Simulation summary

compound	space group	functional	remark	magnetic moment per atom [μB/atom]
Er8Os5Ag3	Pm-3m	r2SCAN	4f moments left out	0.0
GeAs2O7	P21/c	r2SCAN+rVV10	-	0.0